tetragonal Ni8PtSi4B2 [I-42m]
functional: r2SCAN
colour CIELAB (L*): 76
colour CIELAB (a*): 0.00
colour CIELAB (b*): 3
colour CIELAB (C*): 3

orthorhombic TiAl5 [Cmmm]
functional: r2SCAN
colour CIELAB (L*): 84
colour CIELAB (a*): -2
colour CIELAB (b*): -2
colour CIELAB (C*): 2

monoclinic Mg2Ag5Au5 [C2/m]
functional: r2SCAN
colour CIELAB (L*): 93
colour CIELAB (a*): -4
colour CIELAB (b*): 20
colour CIELAB (C*): 20

monoclinic Ba2Pt2In3Sn [Cm]
functional: r2SCAN
colour CIELAB (L*): 75
colour CIELAB (a*): 1
colour CIELAB (b*): 3
colour CIELAB (C*): 4